{"formula": "Nb5VO15", "sg": "P-1", "xc": "r2SCAN", "magnetic moment per atom [μB per atom]": 0.0}
{"formula": "Ti6GaC5Sb", "sg": "P-6m2", "xc": "r2SCAN", "magnetic moment per atom [μB per atom]": 0.0}
{"formula": "mercury tin arsenide (HgSnAs2)", "sg": "I-42d, tetragonal", "xc": "r2SCAN+rVV10", "magnetic moment per atom [μB per atom]": 0.0}
{"formula": "TaS2 (tantalum disulfide)", "sg": "P-62c, hexagonal", "xc": "r2SCAN+rVV10", "remark": "the magnetic order is undecided", "magnetic moment per atom [μB per atom]": 0.0}
{"formula": "Ti3Te2O12", "sg": "R-3, rhombohedral", "xc": "HSE06", "magnetic moment per atom [μB per atom]": 0.0}
{"formula": "Li-Ag-Zn compound LiAgZn14", "sg": "Amm2, orthorhombic", "xc": "r2SCAN", "magnetic moment per atom [μB per atom]": 0.0}
{"formula": "tungsten rhenium carbide (W5Re2C7)", "sg": "Amm2, orthorhombic", "xc": "r2SCAN", "magnetic moment per atom [μB per atom]": 0.0}
{"formula": "chalcopyrite-type CuPN2", "xc": "HSE06+D3", "magnetic moment per atom [μB per atom]": 0.0}
{"formula": "ordered InW1.5Mo1.5S3", "sg": "P-6, hexagonal", "xc": "r2SCAN+rVV10", "magnetic moment per atom [μB per atom]": 0.0}
{"formula": "YB6 (yttrium hexaboride)", "sg": "Pm-3m, cubic", "xc": "r2SCAN", "magnetic moment per atom [μB per atom]": 0.0}
{"formula": "Rb2O", "sg": "P-3m1", "xc": "r2SCAN+rVV10", "magnetic moment per atom [μB per atom]": 0.0}
{"formula": "LiBaAgSiS4", "sg": "I-4, tetragonal", "xc": "r2SCAN", "magnetic moment per atom [μB per atom]": 0.0}
{"formula": "Sr13Nd3Al8Ta8O48", "sg": "P1, triclinic", "xc": "r2SCAN", "remark": "4f moments left out; the magnetic order is undecided", "magnetic moment per atom [μB per atom]": 0.0}
{"formula": "Zn3Al2Sn3N8", "sg": "Pc", "xc": "r2SCAN+rVV10", "magnetic moment per atom [μB per atom]": 0.0}
{"formula": "vanadium molybdenum rhenium nitride (VMoReN3)", "sg": "R-3m, rhombohedral", "xc": "r2SCAN", "magnetic moment per atom [μB per atom]": 0.0}
{"formula": "Mg4PoSe3", "sg": "P-3m1, trigonal", "xc": "r2SCAN", "magnetic moment per atom [μB per atom]": 0.0}
{"formula": "strontium neodymium gallium oxide (SrNd2Ga2O7)", "sg": "Cc, monoclinic", "xc": "r2SCAN", "remark": "4f moments left out", "magnetic moment per atom [μB per atom]": 0.0}
{"formula": "CsSbO2", "sg": "C2/c, monoclinic", "xc": "r2SCAN+rVV10", "magnetic moment per atom [μB per atom]": 0.0}
{"formula": "NaZr8TaC8Sb2", "sg": "P31m", "xc": "r2SCAN", "magnetic moment per atom [μB per atom]": 0.0}
{"formula": "Hf2Si2SbTe", "sg": "P4/nmm, tetragonal", "xc": "r2SCAN+rVV10", "magnetic moment per atom [μB per atom]": 0.0}
{"formula": "Ba-Rh-Ga-Bi compound BaRh8Ga6Bi2", "sg": "P4/mmm, tetragonal", "xc": "r2SCAN", "magnetic moment per atom [μB per atom]": 0.0}
{"formula": "Ag2S (silver sulfide)", "sg": "Cmcm, orthorhombic", "xc": "HSEsol", "magnetic moment per atom [μB per atom]": 0.0}
{"formula": "ScNi3", "sg": "R-3m", "xc": "r2SCAN", "magnetic moment per atom [μB per atom]": 0.2}
{"formula": "CdZnO(OH)F", "sg": "R-3m, rhombohedral", "xc": "HSE06+D3", "magnetic moment per atom [μB per atom]": 0.0}